Compound	Symmetry	System	observed	Method	Remark	Result
GaTlSeTe	P4/mbm	(1 0 0) face, 12.7 Å film	-	DFT-PBE	-	mean distance to the nearest neighbour 2.723 Å; distance between the film's outermost nuclei 11.34 Å; shortest distance between two atoms 2.441 Å
MgO (magnesium oxide)	-	(1 1 0) face, 9.0 Å film	bulk MgO (rock salt, Fm-3m): band gap 7.7 eV	revPBE	-	calculated band gap 2.11 eV
Al2AsBi	R3m	(11-20) face, 4.2 Å film	-	DFT-HSE06	-	electron affinity 3.32 eV
MnGaGe	P4/nmm	-	ordered moment 1.66 μB (Cu2Sb type, for Mn, M(I) site)	DFT (LDA)	-	density of states within about 0.4 eV of the Fermi level 0.634 states/eV per atom; spin polarisation near the Fermi level -36.97 %; largest spin moment on one atom 1.759 μB
VNb2CN2	Amm2	-	-	DFT-PBEsol	-	density of states within about 0.4 eV of the Fermi level 0.487 states/eV per atom
InBAsP	I212121	-	-	DFT-PBE	-	formation energy 0.13 eV/atom
NiGdSi	P4/nmm	(1 0 0) face, 6.0 Å film	-	DFT-PBEsol	-	surface energy 1.50 J/m2
MnP (manganese phosphide)	-	(100) surface slab, about 8 Å thick, with B for the outermost P	-	DFT (LDA)	-	net magnetic moment 0.84 μB/atom
MgCdSSe	R3m	(11-20) face, 8.3 Å film	-	DFT-r2SCAN	-	ionization energy 6.36 eV
ilmenite sodium antimonate	-	-	-	DFT-PBEsol	doubtful	hole mass (harmonic mean over directions) 4.403 m_e
SnCuAg	I4/mmm	(0 0 1) face, 6.4 Å film	-	DFT (LDA)	-	calculated band gap 0.00 eV
α-gallium oxide	-	(0001) face, 13.5 Å film	bulk Ga2O3 (α, corundum, R-3c): band gap 5.1 eV	HSE06@PBE	-	calculated band gap 4.53 eV